DFT results

HgCaGeO4 (space group Cmcm)
functional: DFT (r2SCAN)
cell volume per atom: 13.9 Å³/atom